Hf2WIrO8 in Cmmm, orthorhombic by GAM => computed ε(lowest unoccupied) − ε(highest occupied) 0.000 eV
Ba2ZnSn in Fm-3m, cubic, Sr-on-Ba substitution (Sr(Ba)), sublattice concentration 1/16 by r²SCAN => computed ε(lowest unoccupied) − ε(highest occupied) 0.041 eV
InGa3Al3As7 in Cm, monoclinic, neutral vacancy on the As sublattice (V(As)) (site 3 of 7), supercell size: 42 atoms by r²SCAN => computed ε(lowest unoccupied) − ε(highest occupied) 0.000 eV
AuGaTe2 in I-42d by mBEEF (remark: doubtful: the k-points may have missed a band edge, or a crossing of bands) => computed ε(lowest unoccupied) − ε(highest occupied) 0.024 eV
trirutile Ta2VO6, Pb-on-Ta substitution (Pb(Ta)), sublattice concentration 1/8 by HSE06 (remark: not the ground state) => computed ε(lowest unoccupied) − ε(highest occupied) 0.000 eV, total spin magnetic moment of the cell 9 μB, max. atomic spin moment ms 2.197 μB
Mo2S2SeTe in R3m, rhombohedral, P-on-S substitution (P(S)) (site 2 of 2), 25% P doping by LDA => computed ε(lowest unoccupied) − ε(highest occupied) 0.000 eV
NbOCl2Br in C2, monoclinic, neutral vacancy on the Nb sublattice (V(Nb)), supercell size: 30 atoms by HSE06+D3(BJ) => computed ε(lowest unoccupied) − ε(highest occupied) 1.721 eV, total spin magnetic moment of the cell 1 μB, max. atomic spin moment ms 0.556 μB
In4SiS4 in Cc, monoclinic, Mg-on-In substitution (Mg(In)) (site 3 of 4), sublattice concentration 1/16 by HSE06 => computed ε(lowest unoccupied) − ε(highest occupied) 0.000 eV
In4Ga2B2As7N in Cm, monoclinic, long dopant–dopant distance by PBEsol => computed ε(lowest unoccupied) − ε(highest occupied) 0.000 eV
Nb2AsP in C2, monoclinic, Si-on-P substitution (Si(P)) (site 2 of 2), sublattice concentration 1/9 by HSE06 => computed ε(lowest unoccupied) − ε(highest occupied) 0.000 eV
bandylite (H4CuBO4Cl) by HSE06 => computed ε(lowest unoccupied) − ε(highest occupied) 3.563 eV, max. atomic spin moment ms 0.809 μB
Cd4Hg3Te7 in Imm2, orthorhombic, neutral native Cd interstitial (Cd(i)), supercell size: 28 atoms by vdW-DF3-opt1 => computed ε(lowest unoccupied) − ε(highest occupied) 0.000 eV
In7GaTe8 in C2, monoclinic, neutral native Ga interstitial (Ga(i)), supercell size: 32 atoms by SOGGA11 => computed ε(lowest unoccupied) − ε(highest occupied) 0.000 eV
SnSi5 in P1, triclinic, neutral vacancy on the Si sublattice (V(Si)) (site 6 of 10), supercell size: 36 atoms by mTASK => computed ε(lowest unoccupied) − ε(highest occupied) 0.000 eV
CsClF2 in Pnnm, neutral F vacancy, 32-atom cell by evGW0@r2SCAN => computed ε(lowest unoccupied) − ε(highest occupied) 6.413 eV
Pb4SnS4Se in C2/m, monoclinic, neutral native Sn interstitial (Sn(i)), supercell size: 30 atoms by HSEsol => computed ε(lowest unoccupied) − ε(highest occupied) 0.177 eV
Na4NpO5 in I4/m, tetragonal, N-on-O substitution (N(O)) (6-fold site), sublattice concentration 1/15 by r²SCAN => computed ε(lowest unoccupied) − ε(highest occupied) 0.000 eV
In2Ga3P5 in C2, monoclinic, neutral native P interstitial (P(i)), supercell size: 30 atoms by r2SCANh => computed ε(lowest unoccupied) − ε(highest occupied) 0.940 eV, total spin magnetic moment of the cell 1 μB, max. atomic spin moment ms 0.218 μB
In7P2Sb5 in Cm, Cd substituting for In (site 4 of 7), 1 in 21 by HSE06 (remark: doubtful: the cell isn't fully relaxed) => computed ε(lowest unoccupied) − ε(highest occupied) 0.000 eV
Mn2CuAs2O8 in P-1, triclinic by PBE0-1/3 => computed ε(lowest unoccupied) − ε(highest occupied) 4.657 eV, max. atomic spin moment ms 4.377 μB
Bi4Si3O12 in I-43d, Nb substituting for Bi, 1 in 8 by DD-PBE0 => computed ε(lowest unoccupied) − ε(highest occupied) 2.626 eV, total spin magnetic moment of the cell 2 μB, max. atomic spin moment ms 1.503 μB
TlSe-type InGaTe2, Ta-on-In substitution (Ta(In)), sublattice concentration 1/8 by HSE06 (remark: doubtful: the moment doesn't fit the electron count, so bands are partly filled on this k-mesh) => computed ε(lowest unoccupied) − ε(highest occupied) 0.000 eV, total spin magnetic moment of the cell 2.75 μB, max. atomic spin moment ms 1.574 μB
Li2Ba2SbBi in P-6m2, hexagonal, Ni-on-Li substitution (Ni(Li)) (next to 3 Bi), sublattice concentration 1/8 by HSE06 => computed ε(lowest unoccupied) − ε(highest occupied) 0.614 eV, total spin magnetic moment of the cell 1 μB, max. atomic spin moment ms 0.870 μB
Y8CGe3Te4 in R-3m, rhombohedral by PBEsol0 => computed ε(lowest unoccupied) − ε(highest occupied) 0.161 eV